Calculated properties

monoclinic CoFe6 (space group C2/m)
functional: r2SCAN
closest Fe–Co contact distance: 2.44 angstrom
nearest-neighbour spacing d(Fe–Fe): 2.46 angstrom

CuH10As4O16 (space group P-1)
functional: r2SCAN+rVV10
closest H–O contact distance: 0.98 angstrom
closest As–O contact distance: 1.66 angstrom
closest Cu–O contact distance: 1.92 angstrom

orthorhombic PtPd14Mn (space group Amm2)
functional: r2SCAN
closest Mn–Pd contact distance: 2.75 angstrom
nearest-neighbour spacing d(Pd–Pd): 2.75 angstrom
closest Pd–Pt contact distance: 2.75 angstrom

hexagonal ZnMo4GeC2 (space group P-6m2)
functional: r2SCAN
closest Mo–C contact distance: 2.10 angstrom
closest Mo–Ge contact distance: 2.66 angstrom
closest Mo–Zn contact distance: 2.79 angstrom

trigonal FeGeIrO6 (space group P-31c)
functional: r2SCAN+U
closest Ge–O contact distance: 1.89 angstrom
closest Ir–O contact distance: 1.95 angstrom
closest Fe–O contact distance: 2.05 angstrom

monoclinic C28H18Br4CuF2N2O2 (space group C2)
functional: r2SCAN+rVV10
closest H–C contact distance: 1.08 angstrom
closest C–O contact distance: 1.29 angstrom
closest N–C contact distance: 1.29 angstrom
closest C–F contact distance: 1.35 angstrom
nearest-neighbour spacing d(C–C): 1.38 angstrom
closest C–Br contact distance: 1.89 angstrom

rhombohedral ThCe3Cs3Te8 (space group R-3m)
functional: r2SCAN+rVV10
closest Th–Te contact distance: 3.15 angstrom
closest Ce–Te contact distance: 3.20 angstrom
closest Cs–Te contact distance: 3.82 angstrom

rhombohedral Mg17YCa (space group R3m)
functional: r2SCAN
nearest-neighbour spacing d(Mg–Mg): 2.94 angstrom
closest Y–Mg contact distance: 3.50 angstrom
closest Ca–Mg contact distance: 3.60 angstrom

Ni7Pt4Ge (space group Cm)
functional: r2SCAN
closest Ni–Ge contact distance: 2.43 angstrom
nearest-neighbour spacing d(Ni–Ni): 2.48 angstrom
closest Ni–Pt contact distance: 2.51 angstrom

wolframite-type magnesium molybdate
functional: r2SCAN
closest Mo–O contact distance: 1.78 angstrom
closest Mg–O contact distance: 2.04 angstrom

orthorhombic W2BiErO9 (space group Pnma)
functional: r2SCAN
closest W–O contact distance: 1.77 angstrom
closest Er–O contact distance: 2.22 angstrom
closest Bi–O contact distance: 2.23 angstrom

tetragonal AmFrCl3 (space group I4/mcm)
functional: r2SCAN+rVV10
closest Am–Cl contact distance: 2.82 angstrom
closest Fr–Cl contact distance: 3.61 angstrom

monoclinic GaZn3Ir2Sr2 (space group Cm)
functional: r2SCAN
closest Ir–Ga contact distance: 2.52 angstrom
closest Ir–Zn contact distance: 2.54 angstrom
closest Sr–Ir contact distance: 3.07 angstrom

orthorhombic Ga2AgSr (space group Cmcm)
functional: r2SCAN
nearest-neighbour spacing d(Ga–Ga): 2.57 angstrom
closest Ag–Ga contact distance: 2.83 angstrom
closest Sr–Ag contact distance: 3.19 angstrom

Hg2SeIBr (space group C2/m)
functional: r2SCAN+rVV10
closest Hg–Se contact distance: 2.47 angstrom
closest Hg–Br contact distance: 2.50 angstrom
closest Hg–I contact distance: 2.78 angstrom

cubic cesium tin chloride (space group Pm-3m)
functional: r2SCAN+rVV10
closest Sn–Cl contact distance: 2.76 angstrom
closest Cs–Cl contact distance: 3.90 angstrom

monoclinic RhCdLa2O6 (space group P21/c)
functional: r2SCAN
closest Rh–O contact distance: 1.99 angstrom
closest Cd–O contact distance: 2.24 angstrom
closest La–O contact distance: 2.37 angstrom

monoclinic MoTaTi4 (space group C2/m)
functional: r2SCAN
closest Ti–Mo contact distance: 2.56 angstrom
closest Ta–Mo contact distance: 2.80 angstrom

tetragonal Pd4Li3Ge (space group I4/mmm)
functional: r2SCAN
closest Li–Pd contact distance: 2.56 angstrom
closest Pd–Ge contact distance: 2.57 angstrom

tetragonal Al5Co2Hf (space group I4/mmm)
functional: r2SCAN
closest Co–Al contact distance: 2.37 angstrom
closest Hf–Al contact distance: 2.79 angstrom

monoclinic In9Pt13 (space group C2/m)
functional: r2SCAN
closest Pt–In contact distance: 2.68 angstrom

LiAc2FeO6 (space group Fm-3m)
functional: r2SCAN+U
closest Fe–O contact distance: 1.85 angstrom
closest Li–O contact distance: 2.04 angstrom
closest Ac–O contact distance: 2.76 angstrom

SrWON2 (space group P21/c)
functional: r2SCAN
closest W–N contact distance: 1.81 angstrom
closest W–O contact distance: 1.97 angstrom
closest Sr–O contact distance: 2.57 angstrom

orthorhombic AlAu8Mg2 (space group Immm)
functional: r2SCAN
closest Au–Al contact distance: 2.51 angstrom
closest Mg–Au contact distance: 2.78 angstrom

orthorhombic Sn4PtRhBa2 (space group Amm2)
functional: r2SCAN
closest Rh–Sn contact distance: 2.74 angstrom
closest Pt–Sn contact distance: 2.78 angstrom
closest Ba–Rh contact distance: 3.44 angstrom
closest Ba–Pt contact distance: 3.46 angstrom

monoclinic Sn2Ga3In7 (space group P2/m)
functional: r2SCAN
nearest-neighbour spacing d(Ga–Ga): 2.48 angstrom
closest Ga–Sn contact distance: 2.77 angstrom
closest In–Ga contact distance: 2.86 angstrom
nearest-neighbour spacing d(In–In): 3.01 angstrom

Pd8AuGa2 (space group C2/m)
functional: r2SCAN
closest Pd–Ga contact distance: 2.51 angstrom
closest Pd–Au contact distance: 2.67 angstrom

tetragonal V2Zr2GeSi (space group P4mm)
functional: r2SCAN
closest V–Si contact distance: 2.56 angstrom
closest V–Ge contact distance: 2.60 angstrom
closest Zr–Si contact distance: 2.74 angstrom
closest Zr–Ge contact distance: 2.75 angstrom

orthorhombic Pt3Nb13 (space group Amm2)
functional: r2SCAN
closest Nb–Pt contact distance: 2.73 angstrom
nearest-neighbour spacing d(Nb–Nb): 2.77 angstrom

orthorhombic ZrNiLa2S5 (space group Cmc21)
functional: r2SCAN
closest Ni–S contact distance: 2.21 angstrom
closest Zr–S contact distance: 2.46 angstrom
closest La–S contact distance: 2.86 angstrom

orthorhombic In4Rh2Zr5 (space group Pbam)
functional: r2SCAN
closest Zr–Rh contact distance: 2.68 angstrom
closest Rh–In contact distance: 2.87 angstrom
nearest-neighbour spacing d(Zr–Zr): 3.09 angstrom

orthorhombic GaPd2Sm (space group Pnma)
functional: r2SCAN
closest Pd–Ga contact distance: 2.54 angstrom
closest Sm–Ga contact distance: 3.05 angstrom